Calculated properties

amorphous SiO₂ with 4.1 OH groups/nm², C atom (bonded to H, C and N; one of 2 alike) of intact adsorbed 1,3-dimethylimidazol-2-ylidene, at a coverage of 0.69/nm² by PBEsol ΔSCF on r²SCAN+rVV10 geometries (remark: its lab check passed, but had no case like this; one small patch, and a learned potential made the glass; the surface is metastable, as it has a lower form; at best metastable, as a reacted form is lower) => core-level C 1s binding energy (from the vacuum level of the adsorbate-free surface, calibrated to one measured line) 292.10 eV
adsorbate-free Mo(110), C atom (bonded to 2 H, O and C) of intact adsorbed SiMe3(OEt), at a coverage of 0.89/nm² by RPBE ΔSCF on r²SCAN+rVV10 geometries (remark: its lab check passed, but had no case like this) => core-level C 1s binding energy (from the Fermi level, calibrated to one measured line) 286.52 eV
AlN(10-10) with coadsorbed NH₂ and H, one on each first-layer Al and N atom, respectively, C atom (in C3H9AlNO; bonded to 3 H and C; one of 2 alike) of the adsorbed product of the step N-AlMe(OiPr)* + NH3 → N-Al(NH2)(OiPr)* + CH4 (earlier: AlMe2(OiPr) monomer binds at N-H and loses Me as CH4), at a coverage of 1.08/nm² by PBEsol ΔSCF on r²SCAN+rVV10 geometries (remark: its lab check passed, but had no case like this; the product may have lower forms) => core-level C 1s binding energy (from the vacuum level of the adsorbate-free surface, calibrated to one measured line) 289.31 eV
TaN(100) (cubic, clean, distorted), C atom (bonded to 3 H and C) of intact adsorbed EtOH, at a coverage of 0.65/nm² by r²SCAN ΔSCF on r²SCAN+rVV10 geometries (remark: its lab check passed, but had no case like this; the thin slab distorts; the surface is metastable, as it has a lower form; the slab is probably too thin, so it may be 0.4 eV off; the hole is probably overscreened in this small cell) => core-level C 1s binding energy (from the Fermi level, calibrated to one measured line) 286.49 eV
hydroxylated anatase TiO₂(001) at a terminal OH coverage of 4.7 nm⁻², C atom (in C9H21O6Ti; bonded to 2 O and 2 C) of the adsorbed product of the step O-Ti(OiPr)3* + O3 → O-Ti(OiPr)2(OCMe2-OOOH)* (earlier: Ti(OiPr)4 binds at O-H and loses OiPr as iPrOH), at a coverage of 0.78/nm² by HSE06 ΔSCF on r²SCAN+rVV10 geometries (remark: its lab check passed, but had no case like this; the real surface's full reconstruction is left out; the product may have lower forms) => core-level C 1s binding energy (from the vacuum level of the adsorbate-free surface, calibrated to one measured line) 293.30 eV
adsorbate-free Ru(0001), C atom (bonded to 3 H and Hf; one of 2 alike) of intact adsorbed HfCp2Me2, at a coverage of 0.99/nm² by RPBE ΔSCF on r²SCAN+rVV10 geometries (remark: its lab check passed, but had no case like this; at best metastable, as a reacted form is lower; the hole is probably overscreened in this small cell; a charge-transfer final state, so the main line may lie higher) => core-level C 1s binding energy (from the Fermi level, calibrated to one measured line) 283.66 eV
surface-hydroxylated m-HfO₂(-111) (2.3 OH_t and 2.3 OH_br per nm²), C atom (bonded to 2 H, C and Si) of intact adsorbed Si(nPr)(OMe)3, at a coverage of 0.76/nm² by r²SCAN ΔSCF on r²SCAN+rVV10 geometries (remark: its lab check passed, but had no case like this) => core-level C 1s binding energy (from the vacuum level of the adsorbate-free surface, calibrated to one measured line) 288.88 eV
gaseous methyltrioxorhenium (ReO3Me), C atom (bonded to 3 H and Re), isolated molecule by PBEsol ΔSCF on r²SCAN+rVV10 geometries (remark: its lab check passed, but lacked some of these elements) => core-level C 1s binding energy (from the vacuum level, calibrated to one measured line) 291.58 eV, core-level C 1s binding-energy shift (relative to C bonded to 4 H in gaseous CH4) 0.74 eV
pristine p(2×2)-reconstructed Si(100) with buckled dimers, C atom (bonded to 2 H, O and C; C-O 1.44 Å, C-C 1.51 Å; one of 3 alike) of intact adsorbed Si(OEt)4, at a coverage of 0.85/nm² by r²SCAN ΔSCF on r²SCAN+rVV10 geometries (remark: its lab check passed, but had no case like this; at best metastable, as a reacted form is lower) => core-level C 1s binding energy (from the vacuum level of the adsorbate-free surface, calibrated to one measured line) 292.15 eV
adsorbate-free Rh(111), C atom (bonded to H and 2 C, and to Rh of the surface; one of 2 alike) of intact adsorbed pyrrole, at a coverage of 1.01/nm² by r²SCAN ΔSCF on r²SCAN+rVV10 geometries (remark: its lab check passed, but had no case like this) => core-level C 1s binding energy (from the Fermi level, calibrated to one measured line) 284.48 eV
pristine (001) facet of C54-type TiSi₂, C atom (bonded to H, 2 C and Mg; one of 6 alike) of intact adsorbed MgCp2, at a coverage of 0.64/nm² by r²SCAN ΔSCF on r²SCAN+rVV10 geometries (remark: its lab check passed, but had no case like this; the thin slab distorts; the surface is metastable, as it has a lower form; partly dissociated, with a bond stretched by over 18%; a charge-transfer final state, so the main line may lie higher) => core-level C 1s binding energy (from the Fermi level, calibrated to one measured line) 284.75 eV
amorphous Al2O3 with 7.2 OH per nm², C atom (in C3H9Si; bonded to 3 H and Si; one of 3 alike) of reacted SiMe3Cl (split into C3H9Si (on O) and Cl (with no bond to the surface)), coverage 0.90 per nm² by HSE06 ΔSCF on r²SCAN+rVV10 geometries (remark: its lab check passed, but had no case like this; one small patch, and a learned potential made the glass; the surface is metastable, as it has a lower form; other products may be lower) => core-level C 1s binding energy (from the vacuum level of the adsorbate-free surface, calibrated to one measured line) 289.19 eV